Formula	Space group	System	Theory	Remark	Result
Ni$_{2}$AuSn	Cmcm, orthorhombic	(001)-oriented surface, 6.4 Å thick film	vdW-DF-cx	-	WF 4.6 eV
MnCl3	P3212	sheet, 1 layer	r2SCAN+rVV10	not the ground state	net magnetic moment μ 1.0 μB/atom
Sn$_{3}$SSe$_{5}$	R3, rhombohedral	freestanding sheet, 2-layer stack	PBE+D3(BJ)	doubtful	VBM depth below vacuum 6.0 eV
InGaPAs	P1, triclinic	substitutional S impurity at the As site (site 3 of 3), 1 out of 6	GGA-PBEsol	-	calculated energy gap between occupied and unoccupied states 0.000 eV
CdZn$_{2}$Se$_{3}$	P3m1, trigonal	(11$\bar{2}$0)-oriented surface, 4.0 Å thick film	DFT-LDA	-	VBM depth below vacuum 5.9 eV
ZnSnAsSb	R3m, rhombohedral	(11$\bar{2}$0)-oriented surface, 8.5 Å thick film	GGA-PBEsol	-	calculated band-gap energy 0.2 eV
TiSiC$_{2}$	P3m1, trigonal	neutral Ti on the Si site, supercell of 36 atoms	GGA-PBEsol	-	avg. 1NN radial relaxation around the defect (+ outward, − inward) 0.095 Å; largest displacement of a host atom 0.168 Å
Th$_{3}$Ge$_{2}$	P4/mbm, tetragonal	(101)-oriented surface, 7.3 Å thick film	r²SCAN	-	WF 3.2 eV